With HSE06 ΔSCF, we obtain for an O atom (bonded to 3 Zr at 2.03 to 2.35 Å; 3.6 Å from the defect's centre; 1.7 Å into the amorphous ZrO2 from the interface) at interstitial H (charge -1; 4.0 Å into the amorphous ZrO2 from the interface) in a stack of a-ZrO2/a-Al2O3 stack (remark: atoms' shifts narrowly missed their lab check; one small model of the interface; includes a wider rearrangement of the stack) an O 1s CLS vs. mean BE inside defect-free a-ZrO2 of -0.70 eV.
Calculations on the reaction C2H4(g) → C2H4* (addition to dangling bonds; one C atom bonds to each site) at two top atoms that face each other across a trough (bare Ge and bare Ge) on Si(110) surface with all other surface sites capped by H (1.25 nm² surface cell) with r2SCAN+rVV10 yield a ZPE correction to the activation barrier, relative to the adsorbed state of -0.02 eV, a change in the transition-state energy on including ZPE, versus separated reactants of 0.05 eV, a ΔZPE_ads before reaction of 0.07 eV and a ZPE contribution to the overall reaction energy, from the separated reactants to the product of 0.11 eV.
With RPBE ΔSCF on r2SCAN+rVV10 geometries, we obtain for a Si atom (bonded to N and 3 C) of intact adsorbed SiMe3(NH2) on bare Cu(111) (coverage 1.14 per nm²) (remark: its lab check passed, but had no case like this; the hole is probably overscreened in this small cell) a BE(Si 2p3/2) relative to the Fermi edge with single-line experimental calibration of 101.17 eV.
Calculations on the reaction cyclo[CCCHCHCHCH]* → CCHCHCHCHC* on Mo/Si-terminated tetragonal MoSi2(110) with r2SCAN+rVV10//rev-vdW-DF2 (remark: the same calculation in rev-vdW-DF2 missed its lab check) yield a forward activation barrier from the adsorbed reactant of 2.21 eV.